Simulation summary

CaZrAsPO8 (Cm); DFT (LDA) (remark: doubtful); hole mass (harmonic mean over directions): 3.008 m_e
Sc2TiZn3 (#123); vdW-DF-cx; density of states within about 0.2 eV of the Fermi level: 0.982 states/eV per atom
Cu2Fe4Ni3Pt3 (#139); SevenNet-0 (machine-learned potential) (remark: doubtful: it relaxed to a cell whose proportions differ from the given one's by over 8%); volume: 12.7 Å³/atom
As6Sc5Ti (#12); DFT-PBEsol; volume: 19.2 Å³/atom
B4MoNbW2 (#38), Ga substitutional on B (site 1 of 3), substituted fraction x = 1/12; DFT-r2SCAN; lattice constant a: 6.309 Å; lattice constant b: 3.227 Å; lattice constant c: 8.644 Å; change in volume per atom: 3.909 %
BiSb3SeTe5 (Pm); r2SCAN+D3(BJ); onset of strong absorption (10 per μm): 1.025 eV; reflectance at 589 nm: 64.65 %; refractive index at 589 nm: 5.669; extinction coefficient at 589 nm: 4.436; refractive index at 193 nm: 1.131; extinction coefficient at 193 nm: 1.188
ordered ZnS0.2Te0.8 (#44); DFT-PBEsol; lowest optical phonon at the zone centre (negative if imaginary): 43.37 cm⁻¹
LaFeGe3 (I4mm), (100) surface, 8.6 Å film; AM05; density of states within about 0.2 eV of the Fermi level: 0.690 states/eV per atom; spin polarisation near the Fermi level: -39.64 %; largest spin moment on one atom: 2.168 μB